Computed values

crystal; case; theory; remark; result
CH3CH(CH3)NH2 surface species on NiSi(010) with Ni and Si in the outermost layer (axis lengths b < a < c); -; rev-vdW-DF2; this method missed its lab check; "adsorption energy (negative if bound) -1.54 eV; formation energy (against CH4(g), NH3(g) and H2(g)) 0.54 eV"
atomic F adsorbed on fluorinated rutile GeO2(110), with 5.6 terminal F and 5.6 bridging F per nm²; coverage 0.93 per nm²; r2SCAN+rVV10; "not checked against measurements; depends on the slab's thickness"; "adsorption energy (negative if bound) -0.20 eV; adsorption energy (against half a free F2 molecule) 0.66 eV"